DFT results

gaseous MoO2(NH2)2, name: diamidodioxomolybdenum / ωB97X-D3(BJ) / Mo Hirshfeld charge 0.94 e / partial charge per O atom (Hirshfeld) -0.37 e / Hirshfeld charge on each NH2 ligand -0.10 e
gaseous MoH3⁻, quintet, anion of: molybdenum trihydride / ωB97X-D3(BJ) / Mo Hirshfeld charge -0.15 e / lowest Hirshfeld partial charge on any H atom -0.32 e / most positive H net atomic charge by Hirshfeld partitioning -0.27 e / Mo Hirshfeld spin population 3.87 / Hirshfeld spin population ρ_spin of each H 0.04
gaseous MoCp2F⁻, singlet, anion of: bis(cyclopentadienyl)fluoromolybdenum / ωB97X-D3(BJ) / Mo Hirshfeld charge 0.39 e / Hirshfeld fragment charge of each Cp -0.50 e / F Hirshfeld charge -0.40 e
gaseous Mo(CO)3(PH3)⁺, doublet, cation of: tricarbonyl(phosphine)molybdenum / ωB97X-D3(BJ) / Mo Hirshfeld charge 0.54 e / lowest Hirshfeld charge on any carbonyl ligand 0.01 e / highest sum of the C and O Hirshfeld charges within one carbonyl ligand 0.10 e / Hirshfeld charge of the phosphine ligand 0.35 e / Mo Hirshfeld spin population 0.75 / lowest integrated Hirshfeld spin density on a single carbonyl ligand 0.06
gaseous MoCp2H2, name: bis(cyclopentadienyl)dihydridomolybdenum / ωB97X-D3(BJ) / Mo Hirshfeld charge 0.35 e / Hirshfeld fragment charge of each Cp -0.07 e / stockholder (Hirshfeld) charge on each H atom attached solely to the central Mo -0.11 e
gaseous Mo(C2H4)(CO)3, name: tricarbonyl(ethylene)molybdenum / ωB97X-D3(BJ) / Mo Hirshfeld charge 0.40 e / ethylene ligand charge (Hirshfeld) 0.00 e / lowest Hirshfeld charge on any carbonyl ligand -0.17 e / highest sum of the C and O Hirshfeld charges within one carbonyl ligand -0.09 e
gaseous MoCp⁺, triplet, cation of: (cyclopentadienyl)molybdenum / ωB97X-D3(BJ) / Mo Hirshfeld charge 0.82 e / Hirshfeld fragment charge of Cp 0.18 e / Mo Hirshfeld spin population 1.83 / Hirshfeld ρ_spin(Cp) 0.16
gaseous MoCl4(NEt2)⁻, triplet, anion of: tetrachloro(diethylamido)molybdenum / ωB97X-D3(BJ) / Mo Hirshfeld charge 0.56 e / lowest Hirshfeld partial charge on any Cl atom -0.36 e / most positive Cl net atomic charge by Hirshfeld partitioning -0.33 e / q_Hirshfeld(NEt2) -0.19 e / Mo Hirshfeld spin population 1.68 / lowest Hirshfeld spin population on a single Cl atom 0.06
gaseous MoCp(allyl)⁻, doublet, anion of: (allyl)(cyclopentadienyl)molybdenum / ωB97X-D3(BJ) (remark: a ground state's spin is unsure) / Mo Hirshfeld charge 0.28 e / Hirshfeld fragment charge of Cp -0.60 e / stockholder (Hirshfeld) charge of the coordinated allyl -0.68 e / Mo Hirshfeld spin population 0.83 / Hirshfeld ρ_spin(Cp) 0.15 / Hirshfeld spin population on the allyl ligand 0.02
gaseous MoO2Cl(OiPr), name: chloro(isopropoxo)dioxomolybdenum / ωB97X-D3(BJ) / Mo Hirshfeld charge 0.93 e / stockholder (Hirshfeld) charge on each O atom attached solely to the central Mo -0.34 e / Cl Hirshfeld charge -0.19 e / Hirshfeld charge of the isopropoxy group -0.06 e
gaseous MoH(CO)5⁺, singlet, cation of: pentacarbonylhydridomolybdenum / ωB97X-D3(BJ) / Mo Hirshfeld charge 0.46 e / H Hirshfeld charge 0.02 e / lowest Hirshfeld charge on any carbonyl ligand 0.04 e / highest sum of the C and O Hirshfeld charges within one carbonyl ligand 0.13 e
gaseous MoO(OMe)⁺, triplet, cation of: methoxooxomolybdenum / ωB97X-D3(BJ) / Mo Hirshfeld charge 1.21 e / Hirshfeld charge q of the O atom bonded only to the central Mo -0.23 e / q_Hirshfeld(OMe) 0.02 e / Mo Hirshfeld spin population 1.92 / Hirshfeld spin population on the terminal O atom bonded to the central Mo -0.03 / Hirshfeld spin population on the methoxy ligand 0.11